DFT results

manganese monotelluride (Cmc2₁, No. 36) (ε_biax = +2.4% in the (100) plane, all other strains zero) was studied in PBEsol, where its mean NN distance equals 2.694 Å, its minimum distance from Te to its nearest neighbors equals 2.694 Å and its maximum first-shell bond length around tellurium equals 2.711 Å.
Within r2SCAN, ZrCd2 (Fddd) (on the lattice of ZrSn2) is found to have a mean NN distance of 2.969 Å and an average distance from the Cd site to its 10 nearest neighbors of 3.139 Å.
Within PBEsol, SrNiF₆ (R3̄, No. 148) (with the lattice vectors of CaNiF₆) is found to have a mean NN distance of 1.864 Å and an average distance from the Sr site to its 6 nearest neighbors of 2.463 Å.
Within r2SCAN, AgCu3 (Pmmm) (on the lattice of NiCu3) is found to have a mean NN distance of 2.415 Å and an average distance from the Ag site to its 12 nearest neighbors of 2.539 Å.
Sc2InAlN4 (R3m) (+2.25% biaxial strain in the (0001) plane, other dimensions held) was studied in r2SCAN, where its mean NN distance equals 2.230 Å, its minimum distance from N to its nearest neighbors equals 2.156 Å and its maximum first-shell bond length around nitrogen equals 2.349 Å.
Y₃Au₂In (P4/mmm, No. 123) (ε_biax = +2% in the (100) plane, all other strains zero) was studied in r2SCAN, where its mean NN distance equals 3.156 Å, its minimum distance from Au to its nearest neighbors equals 3.106 Å and its maximum first-shell bond length around gold equals 3.179 Å.
delafossite copper indium oxide (R3̄m, No. 166) ([112̄0], [11̄00] shear strain component = +3.6%) was studied in HSE06, where its mean NN distance equals 1.919 Å, its minimum distance from O to its nearest neighbors equals 1.838 Å and its maximum first-shell bond length around oxygen equals 1.838 Å.
Within HSE06, rock-salt BaO (Fm-3m) (+3% shear strain between [001] and [110]) is found to have a mean NN distance of 2.765 Å, a minimum distance from Ba to its nearest neighbors of 2.765 Å and a maximum first-shell bond length around barium of 2.765 Å.
TiCuAl (Immm) (on the lattice of TiAuAl) was studied in r2SCAN, where its mean NN distance equals 2.625 Å and its average distance from the Cu site to its 11 nearest neighbors equals 2.807 Å.
Within HSE06, Sr₂CdTeO₆ (Fm3̄m, No. 225) (with the lattice vectors of Ba₂CdTeO₆) is found to have a mean NN distance of 2.163 Å and an average distance from the Sr site to its 12 nearest neighbors of 2.963 Å.
Within r2SCAN, ZnZr₃N₄ (I4/mmm, No. 139) (with the lattice vectors of MgZr₃N₄) is found to have a mean NN distance of 2.264 Å and an average distance from the Zn site to its 6 nearest neighbors of 2.264 Å.
Within r2SCAN, Hg₂Cd₄SeTe₅ (P3m1, No. 156) (with the lattice vectors of Hg₂Zn₄SeTe₅) is found to have a mean NN distance of 2.669 Å and an average distance from the Cd site to its 4 nearest neighbors of 2.692 Å.
Within r2SCAN, CdIn2SiO6 (R3) (on the lattice of ZnIn2SiO6) is found to have a mean NN distance of 1.874 Å and an average distance from the Cd site to its 3 nearest neighbors of 2.118 Å.
Within r2SCAN, Mo₂PtAu (Cmmm, No. 65) (with the lattice vectors of Nb₂PtAu) is found to have a mean NN distance of 2.824 Å and an average distance from the Mo site to its 12 nearest neighbors of 2.871 Å.
Ba2Zn2SiPb (P-6m2) (+2.25% shear strain between [1-100] and [11-20]) was studied in r2SCAN, where its mean NN distance equals 2.917 Å, its minimum distance from Si to its nearest neighbors equals 2.596 Å and its maximum first-shell bond length around silicon equals 2.688 Å.
Within r2SCAN, Ge₄Si₃C (Pm, No. 6) (ε_biax = -3.6% in the (100) plane, all other strains zero) is found to have a mean NN distance of 2.149 Å, a minimum distance from Si to its nearest neighbors of 1.970 Å and a maximum first-shell bond length around silicon of 2.425 Å.
Within r2SCAN, CsAg₂Cl₃ (Immm, No. 71) (with the lattice vectors of RbAg₂Cl₃) is found to have a mean NN distance of 2.733 Å and an average distance from the Cs site to its 8 nearest neighbors of 3.472 Å.
TaRh₂ (Cmcm, No. 63) (ε_biax = -3.6% in the (010) plane, all other strains zero) was studied in r2SCAN, where its mean NN distance equals 2.616 Å, its minimum distance from Ta to its nearest neighbors equals 2.602 Å and its maximum first-shell bond length around tantalum equals 3.003 Å.
Within r2SCAN, Ta₂ZnAl (I4/mmm, No. 139) (with the lattice vectors of Ta₂AuAl) is found to have a mean NN distance of 2.767 Å and an average distance from the Zn site to its 12 nearest neighbors of 2.880 Å.
Within HSE06, HgZnS₂ (Pna2₁, No. 33) (ε_biax = +2% in the (001) plane, all other strains zero) is found to have a mean NN distance of 2.436 Å, a minimum distance from Zn to its nearest neighbors of 2.382 Å and a maximum first-shell bond length around zinc of 2.397 Å.
RbNaAg₂Se₂ (P3̄m1, No. 164) (with the lattice vectors of KNaAg₂Se₂) was studied in HSE06, where its mean NN distance equals 2.857 Å and its average distance from the Rb site to its 12 nearest neighbors equals 3.626 Å.
NbTi₃Sb₂P₂ (P3m1, No. 156) (under uniaxial strain of +3% in the [0001] direction, other dimensions fixed) was studied in r2SCAN, where its mean NN distance equals 2.566 Å, its minimum distance from P to its nearest neighbors equals 2.445 Å and its maximum first-shell bond length around phosphorus equals 2.494 Å.
K₃LuBrCl₅ (P1, No. 1) (with the lattice vectors of Rb₃LuBrCl₅) was studied in r2SCAN, where its mean NN distance equals 2.805 Å and its average first-shell bond length around the K site equals 3.337 Å.
Within r2SCAN, hexagonal cadmium(II) selenide (under uniaxial strain of +1.5% in the [112̄0] direction, other dimensions fixed) is found to have a mean NN distance of 2.667 Å, a minimum distance from Se to its nearest neighbors of 2.667 Å and a maximum first-shell bond length around selenium of 2.672 Å.